DFT results

compound; case; theory; remark; ¹⁷O quadrupole coupling constant (C_Q) [MHz]
underdense amorphous InGaZnO4 of density 5.24 g/cm³; O atom (bonded to 1 In, 1 Ga and 1 Zn at 1.81 to 2.20 Å), melt-quench model no. 1, without defects; LAK on r2SCAN geometries; "such values missed their lab check; a learned potential made the glass"; 3.08